First-principles data

amorphous SiO2, one Ar atom, at one cell's lowest site, centred 3.28 Å from the nearest atom of the undisturbed glass, closest contact Ar to O 3.30 Å, at rest / r2SCAN+rVV10 (remark: a learned potential made the glass) / guest harm. vib. freq. (highest, glass fixed) 70 1/cm / harmonic wavenumber ν̃ of the 2nd highest guest mode in a rigid glass matrix 50 1/cm / ω_harm of the guest (3rd highest mode, fixed host) 30 1/cm